Simulation summary

La3AlVSe7 [P63, hexagonal] / r2SCAN+rVV10 / valence-band separation Ev1 − Ev2 within the VBM spin channel: 0.18 eV
Mg2InSn3 [Cmmm, orthorhombic] / r²SCAN / unscreened Drude plasma energy: 8.12 eV / lowest bare plasma energy over all polarisations: 7.35 eV / first (lowest) plasmon energy: 12.67 eV / negative of the ratio of the real to the imaginary part of the permittivity at 633 nm: 1.5 / solar absorptance αs (opaque): 17 % / visible light transmission (VLT) through a 10 nm film: 17 %